{"formula": "GdMn4Al8", "sg": "I4/mmm", "xc": "r²SCAN", "remark": "the magnetic order is undecided", "magnetic moment [μB per atom]": 0.3}
{"formula": "Fe7InN2", "sg": "Fm-3m", "xc": "r²SCAN", "magnetic moment [μB per atom]": 1.8}
{"formula": "orthorhombic MnRh3Ti2Te3", "sg": "#44", "xc": "r²SCAN", "magnetic moment [μB per atom]": 0.7}
{"formula": "cubic Os2NbIn", "sg": "#225", "xc": "r²SCAN", "magnetic moment [μB per atom]": 0.0}
{"formula": "rhombohedral Ca4In2Te5", "sg": "#166", "xc": "r²SCAN", "magnetic moment [μB per atom]": 0.0}
{"formula": "orthorhombic V2SiP", "sg": "#31", "xc": "r²SCAN", "magnetic moment [μB per atom]": 0.0}
{"formula": "tetragonal AcCuNb2O7", "sg": "#119", "xc": "r²SCAN", "magnetic moment [μB per atom]": 0.0}
{"formula": "monoclinic P4Se2S2", "sg": "#15", "xc": "r2SCAN+D4", "magnetic moment [μB per atom]": 0.0}
{"formula": "Nb3B8", "sg": "Fmmm", "xc": "GGA-PBE", "magnetic moment [μB per atom]": 0.0}
{"formula": "hexagonal YbPdAs", "sg": "#194", "xc": "r²SCAN", "magnetic moment [μB per atom]": 0.0}
{"formula": "tetragonal SrCaSi2N4", "sg": "#82", "xc": "r²SCAN", "magnetic moment [μB per atom]": 0.0}
{"formula": "S3O4F6", "sg": "P1", "xc": "r2SCAN+D4", "magnetic moment [μB per atom]": 0.0}